DFT results

With r2SCAN+rVV10 with HSE06 band edges, we obtain for interstitial H in Ag2Al2TeSe3 (space group C2) a (+1/-1) transition level above the valence band of 1.15 eV and a (+1/-1) transition level below the conduction band of 1.05 eV.

Calculations on the point defect F_O in TaLaBa2O6 (space group C2/m) (crystallographic site 4i, (x, y, z) = (0.27, 0, 0.2)) with r2SCAN with HSE06 band edges (remark: further charges may be stable) yield a ZPL energy for hole capture by the 0 charge state of 4.84 eV, a relaxation energy for hole capture in charge state 0 of 0.78 eV, an average vibrational quantum for hole capture by a center of charge 0 of 80 meV, a lower bound on the Huang–Rhys factor S for hole capture in charge state 0 of 9.7, a classical barrier height Eb for nonradiative h⁺ capture at q = 0 of 5.29 eV and a peak emission energy Eem for hole capture at charge 0 (if radiative) of 4.06 eV.

Calculations on the (001) surface of ThNI (space group P4/nmm) (ending in I over Th) with r2SCAN+rVV10 yield a calculated electronic band gap of the surface of 3.04 eV.

Calculations on a (10-11) slab of YbCsS2 (space group R-3m) (terminated by a half-occupied layer of Cs over S) with r2SCAN+rVV10 yield a direction-averaged surface stress (tensile positive) of 0.5 N/m.

With DFT-r2SCAN, we obtain for delafossite copper gallium oxide (space group R-3m) a heat of formation of -1.51 eV atom⁻¹.

Calculations on the point defect V_Se in ordered Cd0.2Zn0.8Te0.8Se0.2 (space group Imm2) with DFT-HSE06 (remark: further charges may be stable) yield a (+2/0) transition level above the valence band of 0.65 eV, a (+2/0) transition level below the conduction band of 1.38 eV, a (0/-2) transition level above the valence band of 1.79 eV and a (0/-2) transition level below the conduction band of 0.24 eV.

With r2SCAN+rVV10 with HSE06 band edges, we obtain for Sn on In's site in Ag2In2SeS3 (space group C2) (in the growth that favours it most) (remark: further charges may be stable) a defect formation energy at mid-gap of 0.30 eV.

Calculations on the (10-12) surface of NiMn(SeO4)2 (space group P-3m1) (ending in O over 2 O) with r2SCAN+U yield an outward displacement of the outermost O atoms relative to the slab centre of -0.67 angstrom.

Calculations on a (10-11) slab of copper chromium diselenide (CuCrSe2) (space group R3m) (terminated by Se over Cu, from the bulk band edges) with DFT-r2SCAN yield an electron affinity χ of 4.88 eV.

With DFT-HSE06, we obtain for a (10-2) slab of baylissite (K2Mg(CO3)2·4H2O) (terminated by H over K, from the bulk band edges) an IP of 6.20 eV.

With DD-RSH-CAM, we obtain for the point defect V_Se in gallium(II) selenide (GaSe) (space group C2/m) (crystallographic site 4i, (x, y, z) = (0.34, 0, 0.94)) (remark: further charges may be stable) a (+2/0) transition level above the valence band of 0.45 eV, a (+2/0) transition level below the conduction band of 2.07 eV, a (0/-1) acceptor level above the valence band of 1.93 eV, a (0/-1) acceptor level below the conduction band of 0.59 eV, a (-1/-2) double acceptor level above the valence band of 2.17 eV and a (-1/-2) double acceptor level below the conduction band of 0.34 eV.

With DFT-r2SCAN, we obtain for a (10-1) slab of LaAu2S4O16 (space group C2/m) (terminated by 2 O over 2 O, 2 O and 2 S) an energy of filled surface states above the top of the valence band of 0.20 eV, a lowest empty surface level below the bottom of the conduction band of 0.12 eV and a direction-averaged surface stress (tensile positive) of 0.8 N/m.